DFT results

We ran RPBE on Ga2O3 (space group C2/m) (β-gallia-type structure, axes b < c < a, β = 104°, in compression along [001], other stresses relaxed) (remark: past the first instability in r2SCAN) and found that its compressive Cauchy stress at a compressive strain of 12% is 27.7 GPa, its compressive Cauchy stress at a compressive strain of 14% is 33.7 GPa, its compressive Cauchy stress at a compressive strain of 16% is 40.2 GPa, its compressive Cauchy stress at a compressive strain of 18% is 47.9 GPa, its compressive Cauchy stress at a compressive strain of 20% is 56.5 GPa and its compressive Cauchy stress at a compressive strain of 22% is 65.8 GPa.

We ran r2SCAN+rVV10 on calcium-doped Hf0.5Zr0.5O2 in the polar Pca2_1 phase, Ca on 6.25% of cation sites with compensating V_O on 3.12% of O sites (clamped to the polar phase's (111) plane at +2% biaxial strain, in its own lowest orientation, one quasi-random Hf15Zr15Ca2O62 cell) and found that its effective coordination number of O is 3.3 and its d_mean(O), bond length is 2.145 angstrom.

When a pair made of a Ba substitutional on Hf and an O vacancy in monoclinic HfO2 (charge -1, spin 1/2, on the O site with 3 Hf at a mean 2.08 Å, about C1 symmetry, nucleus: Hf with 7 O at 2.03 to 2.26 Å, 3.5 Å from the atom with the most spin) is calculated with PBEsol on HSE06 geometries, the ∫(ρ↑ − ρ↓) dV over the atom's Voronoi cell is 0.009 electrons.

When the gas-phase ligand exchange MoCp2Cl2 + SiH3N(CH3)2 → Mo(N(CH3)2)Cp2Cl + SiH3Cl is calculated with r2SCAN-D4//ωB97X-D3(BJ) (remark: not checked against measurements; part of the path wasn't followed, so the barrier may be higher), the 298 K enthalpy of the transition structure for elementary step 2 of 2 on the singlet PES relative to infinitely separated reactants is 108.8 kJ/mol.

We ran HSE06 on r2SCAN geometries on an In atom (bonded to 6 O; 3.94 Å from the defect) at an O vacancy holding one H (charge -1; as H on metal; the missing O was bonded to 1 Ga and 3 Zn; nearest metals Ga at 1.8 Å, Zn at 1.9 Å, Zn at 2.5 Å, Zn at 2.9 Å and Zn at 3.3 Å) in amorphous In-Ga-Zn-O (In:Ga:Zn = 2:1:3) (remark: such values missed their lab check, which had only other elements; a learned potential made the glass; it may ionize in a larger cell; metals trap two of the electrons, and in HSE06 such forms are almost never as stable as charge +1) and found that its ¹¹⁵In NQCC (C_Q) is -368 MHz.

When an ordered monolayer of the alcohol C18H38O (R-OH → RO* + ½ H2, R = octadecyl) on clean Pt(111) (5 molecules per nm², 1 per cell) is calculated with r2SCAN+rVV10 on rev-vdW-DF2 geometries (remark: this kind of calculation missed its lab check; such changes were mostly too negative), the WF shift vs. uncoated substrate is -1.26 eV.

We ran r2SCAN on HSE06 geometries on a pair made of a Zn substitutional on Al and a Zr substitutional on Al in AlN (charge -1, spin 1/2, about Cs symmetry, nucleus: N with 3 Al at 1.86 to 1.87 Å and 1 Zr at 2.26 Å, 2.26 Å from the atom with the most spin) (remark: in a test radical the isotropic part was over 25% off the all-electron value) and found that its isotropic hyperfine parameter A_iso of ¹⁴N is -0.54 MHz and its dipolar hyperfine coupling T of ¹⁴N (A∥ = A_iso + 2T) is 1.36 MHz.

When the gas-phase ion-pair formation e⁻ + S(OtBu)2 → S(OtBu)⁻ + OtBu⁺ (rearranged) + e⁻ is calculated with ωB97M-V//ωB97X-D3(BJ) (remark: not checked against measurements), the minimum energy thermochemically required for the reaction at 0 K is 7.01 eV.